- the aqueous equilibrium [SnCl(H2O)3]⁺ + Cl⁻ ⇌ [SnCl2(H2O)] + 2 H2O: ωB97M-V/SMD//B3LYP-D4 with no outer waters (remark: this method missed its lab check; the method's mean absolute error on like measurements is 9.3 log units) log10 K_assoc at T = 25 °C 10.0, Δ_rG⦵(25 °C) -57.1 kJ/mol
- formation of [Ce(C3H6NO2)(H2O)6]²⁺ and 2 H2O from [Ce(H2O)8]³⁺ and C3H6NO2⁻ in aqueous solution, ligand, in any protonation state: β-alaninate: ωB97M-V/C-PCM//B3LYP-D4 with no outer waters (remark: the same calculation in ωB97M-V/SMD missed its lab check) log10 K_assoc at T = 25 °C 18.2
- the aqueous equilibrium [NiI(H2O)5]⁺ + I⁻ ⇌ [NiI2(H2O)4] + H2O: ωB97M-V/C-PCM//B3LYP-D4 with no outer waters (remark: the same calculation in ωB97M-V/SMD missed its lab check) log10 K_assoc at T = 25 °C 1.0
- [Rh(H2O)6]³⁺(aq) + C2H7NO(aq) ⇌ [Rh(C2H7NO)(H2O)4]³⁺(aq) + 2 H2O, ligand, in any protonation state: ethanolamine: ωB97M-V/C-PCM//B3LYP-D4 with no outer waters (remark: the same calculation in ωB97M-V/SMD missed its lab check; a structure keeps a stray imaginary mode) log10 K_assoc at T = 25 °C 22.4
- the aqueous equilibrium [Y(H2O)8]³⁺ + C2H4O7P2⁴⁻ ⇌ [Y(C2H4O7P2)(H2O)4]⁻ + 4 H2O, ligand, in any protonation state: 1-hydroxyethane-1,1-diphosphonate: ωB97M-V/SMD//B3LYP-D4 with no outer waters (remark: this method missed its lab check; the method's mean absolute error on like measurements is 9.3 log units) log10 K_assoc at T = 25 °C 34.3, Δ_rG⦵(25 °C) -196.0 kJ/mol
- complex-formation equilibrium Bi(C2O4)(H2O)6⁺ + C2O4²⁻ = Bi(C2O4)2(H2O)4⁻ + 2 H2O in aqueous medium, ligand, in any protonation state: oxalate: ωB97M-V/SMD//B3LYP-D4 with 12 explicit outer waters (remark: this method missed its lab check; the method's mean absolute error on like measurements is 2.5 log units) log10 K_assoc at T = 25 °C 5.3, Δ_rG⦵(25 °C) -30.1 kJ/mol
- [Mo(H2O)6]^3+ + H3SiO4^- <=> [Mo(H3SiO4)(H2O)5]^2+ + H2O (aqueous), ligand, in any protonation state: silicate: ωB97M-V/C-PCM//B3LYP-D4 with no outer waters (remark: the same calculation in ωB97M-V/SMD missed its lab check) log10 K_assoc at T = 25 °C 29.9
- [VO(H2O)5]²⁺ + C2H3O2⁻ = [VO(C2H3O2)(H2O)4]⁺ + H2O (aqueous), ligand, in any protonation state: acetate: LC-ωPBE-D3(BJ)/SMD//B3LYP-D4 with no outer waters (remark: the same calculation in ωB97M-V/SMD missed its lab check; the method's mean absolute error on like measurements is 10.4 log units) log10 K_assoc at T = 25 °C 12.3
- [Rh(H2O)6]^3+ + NO3^- <=> [Rh(NO3)(H2O)5]^2+ + H2O (aqueous), ligand, in any protonation state: nitrate: ωB97M-V/SMD//B3LYP-D4 with no outer waters (remark: this method missed its lab check; the method's mean absolute error on like measurements is 9.3 log units) log10 K_assoc at T = 25 °C 6.4, Δ_rG⦵(25 °C) -36.6 kJ/mol
- solution-phase equilibrium NH3 + [Sn(NH3)(H2O)4]²⁺ ⇌ [Sn(NH3)2(H2O)2]²⁺ + 2 H2O (solvent: water): ωB97M-V/SMD//B3LYP-D4 with no outer waters (remark: this method missed its lab check; the method's mean absolute error on like measurements is 9.3 log units) log10 K_assoc at T = 25 °C 6.5, Δ_rG⦵(25 °C) -36.8 kJ/mol
- aqueous Br⁻ association ([Cd(H2O)7]²⁺ + Br⁻ = [CdBr(H2O)5]⁺ + 2 H2O): r2SCAN-D4/SMD//B3LYP-D4 with no outer waters (remark: the same calculation in ωB97M-V/SMD missed its lab check; the method's mean absolute error on like measurements is 10.1 log units) log10 K_assoc at T = 25 °C 10.5
- aqueous F⁻ association ([CeF2(H2O)7]²⁺ + F⁻ = [CeF3(H2O)5]⁺ + 2 H2O): ωB97M-V/SMD//B3LYP-D4 with no outer waters (remark: this method missed its lab check; the method's mean absolute error on like measurements is 9.3 log units) log10 K_assoc at T = 25 °C 25.1, Δ_rG⦵(25 °C) -143.4 kJ/mol
- [In(C2H8N2)2(H2O)2]³⁺(aq) + C2H8N2(aq) ⇌ [In(C2H8N2)3]³⁺(aq) + 2 H2O, ligand, in any protonation state: ethylenediamine: ωB97M-V/SMD//B3LYP-D4 with no outer waters (remark: this method missed its lab check; the method's mean absolute error on like measurements is 9.3 log units) log10 K_assoc at T = 25 °C 12.8, Δ_rG⦵(25 °C) -73.1 kJ/mol
- [Ga(C3H4N2)2(H2O)4]³⁺(aq) + C3H4N2(aq) ⇌ [Ga(C3H4N2)3(H2O)3]³⁺(aq) + H2O, ligand, in any protonation state: imidazole: r2SCAN-D4/SMD//B3LYP-D4 with 12 explicit outer waters (remark: the same calculation in ωB97M-V/SMD missed its lab check; the method's mean absolute error on like measurements is 2.9 log units) log10 K_assoc at T = 25 °C 3.3
- formation of [Ga(C6H12NO4)(H2O)2]²⁺ and 4 H2O from [Ga(H2O)6]³⁺ and C6H12NO4⁻ in aqueous solution, ligand, in any protonation state: bicinate: r2SCAN-D4/SMD//B3LYP-D4 with no outer waters (remark: the same calculation in ωB97M-V/SMD missed its lab check; the method's mean absolute error on like measurements is 10.1 log units) log10 K_assoc at T = 25 °C 23.1
- complexation reaction [CuBr(H2O)3] + Br⁻ → [CuBr2]⁻ + 3 H2O in water: r2SCAN-D4/SMD//B3LYP-D4 with no outer waters (remark: the same calculation in ωB97M-V/SMD missed its lab check; the method's mean absolute error on like measurements is 10.1 log units) log10 K_assoc at T = 25 °C 12.5
- the aqueous equilibrium [La(H2O)9]³⁺ + SO4²⁻ ⇌ [La(SO4)(H2O)8]⁺ + H2O, ligand, in any protonation state: sulfate: PBE0-D3(BJ)/SMD//B3LYP-D4 with no outer waters (remark: the same calculation in ωB97M-V/SMD missed its lab check; the method's mean absolute error on like measurements is 10.0 log units) log10 K_assoc at T = 25 °C 9.0
- [Ga(H2O)6]^3+ + C7H5N2^- <=> [Ga(C7H6N2)(OH)(H2O)4]^2+ + H2O (aqueous), ligand, in any protonation state: benzimidazole: PBE0-D3(BJ)/SMD//B3LYP-D4 with 12 explicit outer waters (remark: the same calculation in ωB97M-V/SMD missed its lab check; the method's mean absolute error on like measurements is 3.3 log units) log10 K_assoc at T = 25 °C 14.4
- complex formation equilibrium [Ga(H2O)6]³⁺ + C8H4O4²⁻ ⇄ [Ga(C8H4O4)(H2O)4]⁺ + 2 H2O in aqueous medium, ligand, in any protonation state: phthalate: ωB97M-V/SMD//B3LYP-D4 with no outer waters (remark: this method missed its lab check; the method's mean absolute error on like measurements is 9.3 log units) log10 K_assoc at T = 25 °C 21.1, Δ_rG⦵(25 °C) -120.5 kJ/mol
- the aqueous equilibrium [Co(C3H4N2)2(H2O)4]²⁺ + C3H4N2 ⇌ [Co(C3H4N2)3(H2O)3]²⁺ + H2O, ligand, in any protonation state: imidazole: ωB97M-V/C-PCM//B3LYP-D4 with no outer waters (remark: the same calculation in ωB97M-V/SMD missed its lab check) log10 K_assoc at T = 25 °C 3.1
- the aqueous equilibrium [Co(SO4)(H2O)5]⁺ + SO4²⁻ ⇌ [Co(SO4)2(H2O)4]⁻ + H2O, ligand, in any protonation state: sulfate: ωB97M-V/C-PCM//B3LYP-D4 with no outer waters (remark: the same calculation in ωB97M-V/SMD missed its lab check) log10 K_assoc at T = 25 °C 24.6
- [Ce(H2O)8]^3+ + C3H5O3^- <=> [Ce(C3H5O3)(H2O)7]^2+ + H2O (aqueous), ligand, in any protonation state: L-lactate: LC-ωPBE-D3(BJ)/SMD//B3LYP-D4 with no outer waters (remark: the same calculation in ωB97M-V/SMD missed its lab check; the method's mean absolute error on like measurements is 10.4 log units) log10 K_assoc at T = 25 °C 6.3
- complex formation equilibrium [Ce(H2O)8]³⁺ + C4H4O5²⁻ ⇄ [Ce(C4H4O5)(H2O)6]⁺ + 2 H2O in aqueous medium, ligand, in any protonation state: L-malate: PBE0-D3(BJ)/SMD//B3LYP-D4 with 12 explicit outer waters (remark: the same calculation in ωB97M-V/SMD missed its lab check; the method's mean absolute error on like measurements is 3.3 log units) log10 K_assoc at T = 25 °C 9.6
- the aqueous equilibrium [Fe(CN)(H2O)5]²⁺ + CN⁻ ⇌ [Fe(CN)2(H2O)4]⁺ + H2O, ligand, in any protonation state: cyanide: ωB97M-V/SMD//B3LYP-D4 with 12 explicit outer waters (remark: this method missed its lab check; the method's mean absolute error on like measurements is 2.5 log units; a structure keeps a stray imaginary mode) log10 K_assoc at T = 25 °C 4.9, Δ_rG⦵(25 °C) -27.9 kJ/mol
- the aqueous equilibrium [Mo(H2O)6]³⁺ + C5H7O2⁻ ⇌ [Mo(C5H7O2)(H2O)4]²⁺ + 2 H2O, ligand, in any protonation state: acetylacetonate: ωB97M-V/C-PCM//B3LYP-D4 with no outer waters (remark: the same calculation in ωB97M-V/SMD missed its lab check) log10 K_assoc at T = 25 °C 34.0
- the aqueous equilibrium [Cu(C6H4N3)(H2O)] + C6H4N3⁻ ⇌ [Cu(C6H4N3)2]⁻ + H2O, ligand, in any protonation state: benzotriazole: r2SCAN-D4/SMD//B3LYP-D4 with no outer waters (remark: the same calculation in ωB97M-V/SMD missed its lab check; the method's mean absolute error on like measurements is 10.1 log units) log10 K_assoc at T = 25 °C 10.9
- [Rh(NH3)3(H2O)3]³⁺(aq) + NH3(aq) ⇌ [Rh(NH3)4(H2O)2]³⁺(aq) + H2O: ωB97M-V/SMD//B3LYP-D4 with no outer waters (remark: this method missed its lab check; the method's mean absolute error on like measurements is 9.3 log units) log10 K_assoc at T = 25 °C 11.0, Δ_rG⦵(25 °C) -62.8 kJ/mol
- complex formation equilibrium [V(H2O)6]³⁺ + C4H4O6²⁻ ⇄ [V(C4H4O6)(H2O)4]⁺ + 2 H2O in aqueous medium, ligand, in any protonation state: L-tartrate: r2SCAN-D4/SMD//B3LYP-D4 with 12 explicit outer waters (remark: the same calculation in ωB97M-V/SMD missed its lab check; the method's mean absolute error on like measurements is 2.9 log units) log10 K_assoc at T = 25 °C 8.2
- the aqueous equilibrium [Fe(NO3)(H2O)5]⁺ + NO3⁻ ⇌ [Fe(NO3)2(H2O)3] + 2 H2O, ligand, in any protonation state: nitrate: ωB97M-V/SMD//B3LYP-D4 with no outer waters (remark: this method missed its lab check; the method's mean absolute error on like measurements is 9.3 log units) log10 K_assoc at T = 25 °C 2.8, Δ_rG⦵(25 °C) -16.0 kJ/mol
- formation of [Hg(NO3)2(H2O)4] from [Hg(NO3)(H2O)5]⁺ and NO3⁻ in aqueous solution with loss of H2O, ligand, in any protonation state: nitrate: r2SCAN-D4/SMD//B3LYP-D4 with 12 explicit outer waters (remark: the same calculation in ωB97M-V/SMD missed its lab check; the method's mean absolute error on like measurements is 2.9 log units) log10 K_assoc at T = 25 °C -1.1
- ligand exchange reaction [VO(H2O)5]²⁺ + NH2OH → [VO(NH2OH)(H2O)4]²⁺ + H2O in water, ligand, in any protonation state: hydroxylamine: r2SCAN-D4/SMD//B3LYP-D4 with no outer waters (remark: the same calculation in ωB97M-V/SMD missed its lab check; the method's mean absolute error on like measurements is 10.1 log units) log10 K_assoc at T = 25 °C 7.2
- complex formation equilibrium [Mn(H2O)6]³⁺ + C4H4O6²⁻ ⇄ [Mn(C4H4O6)(H2O)4]⁺ + 2 H2O in aqueous medium, ligand, in any protonation state: L-tartrate: PBE0-D3(BJ)/SMD//B3LYP-D4 with no outer waters (remark: the same calculation in ωB97M-V/SMD missed its lab check; the method's mean absolute error on like measurements is 10.0 log units) log10 K_assoc at T = 25 °C 30.2